{"compound": "ZnSnO2", "space_group": "Cmc2_1", "method": "r²SCAN+rVV10", "total magnetic moment per atom [μB/atom]": 0.0}
{"compound": "K2Cd2Te3", "space_group": "P4_12_12", "method": "r²SCAN+rVV10", "total magnetic moment per atom [μB/atom]": 0.0}
{"compound": "AlMo(BO3)2", "space_group": "R-3", "method": "r²SCAN+U", "total magnetic moment per atom [μB/atom]": 0.0}
{"compound": "HgAlSi5As3", "space_group": "P1", "method": "r²SCAN+rVV10", "total magnetic moment per atom [μB/atom]": 0.0}
{"compound": "PdH", "space_group": "R3m", "method": "r²SCAN", "total magnetic moment per atom [μB/atom]": 0.0}
{"compound": "MgSeO4", "space_group": "Cmcm", "method": "HSE", "total magnetic moment per atom [μB/atom]": 0.0}
{"compound": "LiAl2O4H", "space_group": "R-3m", "method": "r²SCAN", "total magnetic moment per atom [μB/atom]": 0.0}
{"compound": "Zr5BC4", "space_group": "I4/m", "method": "r²SCAN", "total magnetic moment per atom [μB/atom]": 0.0}